Calculated properties

fluorosilicate glass (SiOF) with 7% F (modelled as Si36F8O68), reaction Si-O + HBr → Si-Br + H-O of one molecule with one Si-O bond, at one 1.62 Å bond picked as typical, with the attacked Si bonded to 4 O, and the leaving O to 2 Si at an angle of 142° to the bond by r2SCAN+rVV10 (remark: not checked against measurements; the glass is a bond-switching model) -> pre-reactive complex energy relative to the separated reactants (free molecule and empty glass) -0.45 eV
RhSi (Pnma, No. 62), point defect Os_Rh by RPBE on r2SCAN geometries (remark: not checked against measurements) -> Os impurity formation energy, referenced to bulk Os and bulk Rh 1.01 eV
monoclinic ZrO2, point defect Be_Zr, spin-polarized, total moment 1 μB at charge state -1 and 0 μB at charge state -2 by HSE06 hybrid DFT (remark: it has rearranged away from the named sites; one charge is never the lowest (negative U); such values missed their lab check) -> ħΩ (charge -1, -1/-2 configuration coordinate) 36 meV, relaxation energy in charge state -2, from the equilibrium geometry of charge state -1 1.53 eV, Huang–Rhys factor in charge state -2, starting from the geometry of charge state -1 34, ħΩ (charge -2, -1/-2 configuration coordinate) 41 meV, photoluminescence linewidth at 0 K for recombination of a conduction-band electron with the defect in charge state -1 0.66 eV
CdSe (P63mc), Mg on Cd's site at the I2 stacking fault on (0001), charge 0 by r2SCAN (VASP) -> magnesium Bader net charge at the nearest site to the fault plane 1.6 e, d_min(Mg–Se) at the site closest to the fault plane 2.581 Å, off-site shift Δr(Mg) at the site closest to the fault 0.00 Å, net atomic charge of Mg from Bader analysis, far from the fault 1.6 e, shortest nearest-neighbour distance d(Mg–Se) at a site remote from the fault 2.582 Å, Mg off-site displacement (far from the fault plane) 0.00 Å